Simulation summary

crystal, symmetry, method, result
Rh2PdSn2, "P4/mbm, no. 127", r2SCAN meta-GGA, principal EFG component Vzz at the Rh site -1.62 ×10²¹ V/m²; EFG asymmetry (Rh) 0.39; principal EFG component Vzz at the Pd site -4.86 ×10²¹ V/m²; EFG asymmetry (Pd) 0.00; absolute value of eQV_zz/h at the palladium nucleus 77.6 MHz; highest-frequency Pd NQR line 23.3 MHz
magnesium sulphite, "Pnma, no. 62", r2SCAN shifted to the HSE06 gap, refractive index n (λ → ∞) 1.66; ion-clamped dielectric constant 2.76; n(589 nm) 1.68; zero-frequency electronic birefringence Δn(0) 0.082; Δn at 589 nm 0.086; νd 56
Nb3VB7, "Cmcm, no. 63", r2SCAN meta-GGA, average volume per atom 9.3 Å^3/atom
Cs3RbCd2Sn2, "Pm, no. 6", r2SCAN meta-GGA, average QTAIM charge of Cs 0.67 e; average QTAIM charge of Rb 0.72 e; average QTAIM charge of Cd -0.30 e; average QTAIM charge of Sn -1.06 e
Sc2RhGa3, "P6_3/mmc, no. 194", r2SCAN meta-GGA, magnetisation μ0M 0.036 T; P(EF) 31 %
ZrVZn4, "F-43m, no. 216", r2SCAN meta-GGA, Zr-4d N(EF) per eV per Zr atom 0.65; V-3d N(EF) per eV per V atom 0.86; Zn-3d N(EF) per eV per Zn atom 0.010
CsCo(SO4)2, P-1, HSE06 hybrid DFT, calculated bandgap 2.72 eV
Tl2ReBr2Cl4, "I4/mmm, no. 139", r2SCAN+rVV10, principal EFG component Vzz at the Br site 27.2 ×10²¹ V/m²; EFG asymmetry (Br) 0.00; absolute value of eQV_zz/h at the bromine nucleus 203 MHz; highest-frequency Br NQR line 101 MHz; principal EFG component Vzz at the Cl site 12.9 ×10²¹ V/m²; EFG asymmetry (Cl) 0.03
TlBiPo2, "R-3m, no. 166", r2SCAN+rVV10, shear modulus of elasticity 19.1 GPa; modulus of elasticity in tension 48.1 GPa; Poisson's coefficient ν 0.26; crystallographic density Dx 9.43 g/cm3; hydrostatic bulk modulus 33.2 GPa; universal anisotropic index 3.2
As2Se2S, "P-1, no. 2", r2SCAN+rVV10, average QTAIM atomic volume of As 23.0 Å^3; average QTAIM atomic volume of Se 29.2 Å^3; average QTAIM atomic volume of S 28.2 Å^3
ZrNiPtZn, "F-43m, no. 216", r2SCAN meta-GGA, intensity reflection coefficient at 450 nm 45 %; intensity reflection coefficient at 550 nm 40 %; intensity reflection coefficient at 633 nm 40 %; intensity reflection coefficient at 650 nm 42 %
PdAg2Zn3, "P4/mmm, no. 123", r2SCAN meta-GGA, average QTAIM atomic volume of Pd 17.0 Å^3; average QTAIM atomic volume of Ag 17.8 Å^3; average QTAIM atomic volume of Zn 12.5 Å^3
C7H3ClN4, P21/c, r2SCAN+rVV10, effective mass of electrons 3.60 m_0
Co3Pt, "Pmmn, no. 59", r2SCAN meta-GGA, density of states at the Fermi energy including spin-orbit interaction 0.56 per eV per atom; binding energy per atom relative to free atoms (SOC included) 4.85 eV/atom
Ba3Pt2Zn, "Pnma, no. 62", r2SCAN meta-GGA, unscreened plasma frequency 1.52 eV; √⟨v_F²⟩ 2.41 ×10⁵ m/s; resistivity–mean free path product (ρλ) 56.7 ×10⁻¹⁶ Ω m²; lowest plasma frequency ωp 1.19 eV; largest principal plasma frequency 1.88 eV; resistivity scaling figure of merit ρλ for the best axis 40.2 ×10⁻¹⁶ Ω m²
Ba3CaMg8, R3m, r2SCAN meta-GGA, incompressibility 24 GPa
Y2Au2Si3, "Cmcm, no. 63", r2SCAN meta-GGA, wavelength at the reflectance minimum 410 nm; minimum reflectance of the dip 48 %
W9CoAl3C3, "P6_3/mmc, no. 194", r2SCAN meta-GGA, principal EFG component Vzz at the Co site -4.79 ×10²¹ V/m²; EFG asymmetry (Co) 0.00; absolute value of eQV_zz/h at the cobalt nucleus 48.6 MHz; highest-frequency Co NQR line 10.4 MHz; principal EFG component Vzz at the Al site 0.05 ×10²¹ V/m²; EFG asymmetry (Al) 0.91
TiNb2Ir, "Ama2, no. 40", r2SCAN meta-GGA, principal EFG component Vzz at the Ti site 2.29 ×10²¹ V/m²; EFG asymmetry (Ti) 0.05; absolute value of eQV_zz/h at the titanium nucleus 13.7 MHz; highest-frequency Ti NQR line 2.93 MHz
CeHf3O8, "P-1, no. 2", r2SCAN meta-GGA, incompressibility 130 GPa
TlMoBr5, "P-1, no. 2", r2SCAN+U+rVV10, magnetisation μ0M 0.11 T
PrSn2, Cmmm, r2SCAN meta-GGA, σ_abs/V for a small spherical nanoparticle in water at λ = 400–700 nm 16 μm²/μm³; σ_abs/V for a small spherical nanoparticle in water at λ = 700–1350 nm 5.2 μm²/μm³
CrTa2O5N, Cmmm, HSE06 hybrid DFT, calculated Eg (direct) 2.99 eV; calculated energy gap including spin-orbit interaction 2.90 eV
KLiICl, "P3m1, no. 156", r2SCAN+rVV10, ΔEf -1.82 eV/atom